Computed values

Compound & Symmetry & System & measured & Theory & Remark & Work function [eV] \\
\hline
Ti2SbTe2 & R-3m & sheet, 1 layer & - & r2SCAN+SOC & - & 4.78 \\
tetragonal YCo$_{4}$Sn$_{6}$ & I$\bar{4}$2m & (001) slab, 4.6 Å thick & - & DFT-LDA & - & 4.78 \\
tetragonal Ru$_{2}$AuAl$_{3}$ & P4/mmm & (110) slab, 4.3 Å thick & - & DFT (r2SCAN) & - & 4.72 \\
tetragonal Hf$_{4}$RuRh$_{3}$ & I4/mmm & (100) slab, 9.0 Å thick & - & DFT-LDA & - & 3.97 \\
tetragonal SrTaIr$_{2}$Al & I$\bar{4}$m2 & (100) slab, 8.4 Å thick & - & mTASK & - & 3.04 \\
InSn$_{5}$ & - & (010)-oriented film, thickness ≈ 14 Å, indexed as {110} in the underlying tetragonal cell & - & MVS & - & 4.19 \\
hexagonal PtAg$_{5}$ & P$\bar{6}$2m & (10$\bar{1}$0) slab, 8.5 Å thick & - & BEEF-vdW & - & 4.42 \\
Pt$_{2}$Pd$_{2}$Sn & - & (100)-oriented film, thickness ≈ 9 Å, indexed as {100} in the underlying tetragonal cell & - & DFT (r2SCAN) & - & 4.81 \\
cubic ytterbium dodecaboride & Fm$\bar{3}$m & (001) slab, 11.2 Å thick & YbB12 (phase not stated): work function = 4.2 eV (compact sample, effective value at 1900 K, thermionic emission) & DFT (r2SCAN) & - & 5.15 \\
Ni$_{5}$SiSe$_{2}$ & - & neutral missing Se atom in a sheet, supercell size: 32 atoms & - & DFT (PBEsol) & doubtful & 4.84 \\
Ta$_{2}$NbAl$_{2}$ & - & (100)-oriented film, about 14 Å thick, orientation given in the ordered crystal's axes, with zinc in place of the outermost aluminum & - & DFT (PBEsol) & - & 4.33 \\
trigonal Nb$_{3}$TiC$_{2}$Ge$_{2}$ & P3m1 & (11$\bar{2}$0) slab, 6.3 Å thick & - & r2SCAN+SOC & - & 4.00 \\
Ti2NbSn & Ama2 & (110) surface, 6.4 Å film & - & DFT (PBEsol) & - & 3.85 \\
VWRu & - & (100)-oriented film, approx. thickness 8 Å, Os instead of the outermost Ru & - & vdW-DF3-opt2 & - & 4.36 \\
La6GaSn2 & - & (10-10) film, about 7 Å thick (on the ordered crystal's own axes), with Sc for the outermost La & - & PBEsol+SOC & - & 3.33 \\
monoclinic SrLaO$_{4}$ & Cm & (010) slab, 4.1 Å thick & - & r2SCAN+D3(BJ)-ATM & - & 4.55 \\